Calculated properties

Compound; System; Method; Remark; S interstitial/interstitialcy migration energy, [-111] direction [eV]; S interstitial/interstitialcy migration energy, [1-12] direction [eV]
sulfur interfacial diffusion at the coincidence-lattice interface of Mo(110) against Ti-terminated TiN(111); matched at 14:13 surface cells, rotated by 0.8°, TiN strained by 0.2% and -2.7%; DFT (PBEsol); "the same calculation in r2SCAN missed its lab check; an idealized interface"; 2.47; 2.47